Task: estimate the DD-r2SCANH with spin-orbit coupling result for CaSnF6 (#225).
Answer: calculated energy band gap 12.76 eV

Q: What does HSE06 give for K2Si2O5 (I4/m)?
A: The calculated energy band gap is 5.55 eV.